DFT results

AgCdInS₃ (I4̄2d)
functional: DFT-r2SCAN
formation energy: -0.65 eV/atom

Ca2Cu2Ag (Cmmm)
functional: DFT-r2SCAN
formation energy: -0.15 eV/atom